First-principles data

According to r2SCAN+rVV10, BaCaN in R3m has a lightness in the CIE L*a*b* color space of 56, a CIELAB a* of 2, a b* value of -5 and a colour coordinate C* (CIELAB) of 5.

At the r2SCAN+rVV10 level, triclinic C6H6LaNO8S in #2 shows a B_0 of 39 GPa.

At the r²SCAN level, tetragonal K2ZrWN4 in #82 shows a N-site V_zz of -1.63 ×10²¹ V/m², a nitrogen electric field gradient (EFG) asymmetry parameter of 0.62, an absolute value of eQV_zz/h at the nitrogen nucleus of 0.807 MHz and a maximum nitrogen nuclear quadrupole resonance (NQR) frequency of 0.731 MHz.

At the r2SCAN+rVV10 level, La5PdSe8 in I-4 shows an effective mass of holes in the a–b plane of 1.8 m0 and a hole effective mass along the c axis of 29 m0.